Calculated properties

crystal & system & theory & remark & mean adsorption energy per N atom, N taken from gaseous NH₃ minus 3/2 H₂, negative if exothermic [eV] \\
\hline
W(110) covered with a layer of atomic N & 10.5 nitrogen atoms per square nanometer & RPBE on rescaled rev-vdW-DF2 geometries & the same calculation in rev-vdW-DF2 missed its lab check on pure metals & -0.28 \\